Calculated properties

Task: estimate the a learned potential, harmonic, on a structure that the potential relaxed and DFT didn't result for NiAl$_{8}$Ge in No. 123.
Answer: lowest optical phonon at Γ (negative if imaginary) by a learned potential 30 cm⁻¹, highest phonon at Γ without the LO shift by a learned potential 334 cm⁻¹, lowest phonon among the waves that double the cell (negative if imaginary) by a learned potential 19 cm⁻¹, most imaginary phonon (negative, or 0 if there is none) by a learned potential 0 cm⁻¹, top of the phonon spectrum by a learned potential 342 cm⁻¹ and mean phonon frequency by a learned potential 197 cm⁻¹

Q: What does a learned potential, harmonic, on a structure that the potential relaxed and DFT didn't give for AgSr6In2O6 in I4/mmm?
A: The lowest optical phonon at Γ (negative if imaginary) by a learned potential is 35 cm⁻¹, the highest phonon at Γ without the LO shift by a learned potential is 452 cm⁻¹, the lowest phonon among the waves that double the cell (negative if imaginary) by a learned potential is -53 cm⁻¹, the most imaginary phonon (negative, or 0 if there is none) by a learned potential is -53 cm⁻¹ and the top of the phonon spectrum by a learned potential is 455 cm⁻¹.

Q: What does a learned potential, harmonic, on a structure that the potential relaxed and DFT didn't give for TaB in No. 63?
A: The lowest optical phonon at Γ (negative if imaginary) by a learned potential is 168 cm⁻¹, the highest phonon at Γ without the LO shift by a learned potential is 604 cm⁻¹, the lowest phonon among the waves that double the cell (negative if imaginary) by a learned potential is 127 cm⁻¹, the most imaginary phonon (negative, or 0 if there is none) by a learned potential is 0 cm⁻¹, the top of the phonon spectrum by a learned potential is 673 cm⁻¹ and the mean phonon frequency by a learned potential is 373 cm⁻¹.

Task: estimate the a learned potential, harmonic, on a structure that the potential relaxed and DFT didn't result for Sc$_{3}$C$_{4}$ in No. 123 (element: C).
Answer: lowest optical phonon at Γ (negative if imaginary) by a learned potential 136 cm⁻¹, highest phonon at Γ without the LO shift by a learned potential 1565 cm⁻¹, lowest phonon among the waves that double the cell (negative if imaginary) by a learned potential -16 cm⁻¹, most imaginary phonon (negative, or 0 if there is none) by a learned potential -16 cm⁻¹ and top of the phonon spectrum by a learned potential 1574 cm⁻¹

Q: What does a learned potential, harmonic, on a structure that the potential relaxed and DFT didn't give for Pt$_{8}$Si$_{3}$B in No. 8 (element: B)?
A: The lowest optical phonon at Γ (negative if imaginary) by a learned potential is 39 cm⁻¹, the highest phonon at Γ without the LO shift by a learned potential is 569 cm⁻¹, the lowest phonon among the waves that double the cell (negative if imaginary) by a learned potential is 18 cm⁻¹, the most imaginary phonon (negative, or 0 if there is none) by a learned potential is 0 cm⁻¹, the top of the phonon spectrum by a learned potential is 569 cm⁻¹ and the mean phonon frequency by a learned potential is 209 cm⁻¹.

Task: estimate the a learned potential, harmonic, on a structure that the potential relaxed and DFT didn't result for Na$_{3}$Mg$_{6}$GaP$_{6}$O$_{24}$ in No. 167 (element: Mg).
Answer: lowest optical phonon at Γ (negative if imaginary) by a learned potential 87 cm⁻¹, highest phonon at Γ without the LO shift by a learned potential 1168 cm⁻¹, lowest phonon among the waves that double the cell (negative if imaginary) by a learned potential 84 cm⁻¹, most imaginary phonon (negative, or 0 if there is none) by a learned potential 0 cm⁻¹, top of the phonon spectrum by a learned potential 1186 cm⁻¹ and mean phonon frequency by a learned potential 488 cm⁻¹

Task: estimate the a learned potential, harmonic, on a structure that the potential relaxed and DFT didn't result for InGaAl2Bi3As in Cm.
Answer: lowest optical phonon at Γ (negative if imaginary) by a learned potential 30 cm⁻¹, highest phonon at Γ without the LO shift by a learned potential 316 cm⁻¹, lowest phonon among the waves that double the cell (negative if imaginary) by a learned potential 28 cm⁻¹, most imaginary phonon (negative, or 0 if there is none) by a learned potential 0 cm⁻¹, top of the phonon spectrum by a learned potential 322 cm⁻¹ and mean phonon frequency by a learned potential 152 cm⁻¹

Q: What does a learned potential, harmonic, on a structure that the potential relaxed and DFT didn't give for Mo$_{6}$CuGe in No. 200 (element: Ge)?
A: The lowest optical phonon at Γ (negative if imaginary) by a learned potential is 144 cm⁻¹, the highest phonon at Γ without the LO shift by a learned potential is 283 cm⁻¹, the lowest phonon among the waves that double the cell (negative if imaginary) by a learned potential is 95 cm⁻¹, the most imaginary phonon (negative, or 0 if there is none) by a learned potential is 0 cm⁻¹, the top of the phonon spectrum by a learned potential is 301 cm⁻¹ and the mean phonon frequency by a learned potential is 192 cm⁻¹.